Computed values

[r2SCAN] Ca1 Ga1 Pt2 (R-3m, rhombohedral): zz component of the Pt electric-field-gradient tensor in its principal axis system = -19.4 ×10²¹ V/m², (Vxx − Vyy)/Vzz at the Pt site = 0.55
[r2SCAN] Ni1 Pt1 Ta1 Ti1 (P4mm, tetragonal): zz component of the Pt electric-field-gradient tensor in its principal axis system = -24.9 ×10²¹ V/m², (Vxx − Vyy)/Vzz at the Pt site = 0.00